At the hybrid DFT (HSE06) level, Hf_{Al}–Si_{Al} in 2H-AlN (charge +1, spin 1/2, about C1 symmetry, nucleus: Al with 4 N at 1.86 to 1.94 Å, 2.94 Å from the atom with the most spin) (remark: sensitive to the k-mesh; the isotropic part lacks core polarization) shows a ²⁷Al Fermi contact coupling A_iso of -4.55 MHz and a b(²⁷Al) = (A_∥ − A_iso)/2 of 2.77 MHz.